Computed values

Compound  Symmetry  Functional  Remark  net magnetization [Bohr magnetons per atom]
ThHBr  R-3m  r²SCAN+rVV10  -  0.00
Cu2MgAl2Te5  Cm  r2SCAN  -  0.00
HgKP  P63/mmc  r2SCAN  -  0.00
Rb2CuCl4  Cmce  r²SCAN+rVV10  the magnetic order is undecided  0.14
Ca2Cu2Ga  Immm  r2SCAN  -  0.00
BiLiNa5As  P4/nmm  r²SCAN+rVV10  -  0.00
SrCrU2N5  Immm  r2SCAN  -  0.00
VOHF  Cc  r2SCAN  -  0.00
Tl4CsI5  Cmmm  r²SCAN+rVV10  -  0.00
TiAsSe  Immm  r2SCAN  -  0.00
Cu2Ca5O4Cl6  I4/mmm  r²SCAN+rVV10  -  0.00
Pb2CuO3  Ibam  r²SCAN+rVV10  -  0.00
In2BeTe4  I-42m  PBE  -  0.00
CsYTe2  R-3m  r²SCAN+rVV10  -  0.00
TaBO  P-3m1  r²SCAN+rVV10  -  0.00
Sc2Pt4InAl  P4/mmm  PBE  -  0.00
CoNaF4  P21/c  r²SCAN+U  -  0.00
Ir4CeLa  R-3m  r2SCAN  -  0.12
RbTlCl4  I41/a  r2SCAN  -  0.00
Rb2NpF8  I4/mmm  r2SCAN  the magnetic order is undecided  0.09
FeLi2O3  C2/c  r²SCAN+U  -  0.00
ZnMgTm  P-62m  PBE  4f moments left out  0.00
Hg3AsSe4Cl  P63mc  rev-vdW-DF2  -  0.00
Au2Gd2La  Pbam  r2SCAN  -  0.00